isolated Lu⁰–Ta⁰ atom pair, lowest-lying state found, central collision (b = 0), energy in the centre-of-mass frame by scalar-relativistic Hartree-Fock (remark: not checked against measurements) -> r_min(E = 300 eV) 0.971 angstrom, r_min(E = 1000 eV) 0.747 angstrom, r_min(E = 3000 eV) 0.570 angstrom